Computed values

With vdW-DF2, we obtain for rhombohedral BiS3Sc in R3c (+2% biaxial strain in the (0001) plane) (remark: doubtful) a CBM effective mass of 0.91 m0.

With TPSS, we obtain for rhombohedral Al3AsGaP3 in R3m a CBM effective mass of 0.33 m0.

With MACE-MPA-0 (machine-learned potential), we obtain for monoclinic BiPSiZn in Cc a wavenumber of the lowest-lying optical phonon at the Brillouin zone centre (negative if imaginary) of 48.90 cm-1.

Calculations on rhombohedral RaSSrTe in R3m with r2SCAN+rVV10 yield a CBM effective mass of 0.41 m0.

With r2SCAN meta-GGA, we obtain for Co6Al in R-3 (at 3 GPa) an a of 10.46 Å, a lattice parameter c of 2.463 Å, a density ρ of 8.126 g/cc, an average nearest-neighbor distance of 2.411 Å, a d_min(Co–first shell) of 2.403 Å and a maximum distance from Co to its first-shell neighbors of 2.876 Å.

With DFT-LDA, we obtain for hexagonal CoFe6Ni in P-6m2 (remark: doubtful) a spin polarisation in the vicinity of the Fermi level of -39.47 %.

Calculations on C30H36Br2N2S4 in P-1 with LAK yield a harmonic average of the effective mass of holes over crystal directions of 4.560 m0.

Calculations on rhombohedral AuPt2Sn4 in R-3m (+1% biaxial strain in the (0001) plane) with DFT (PBEsol) yield a volume per atom of 22.0 Å^3/atom.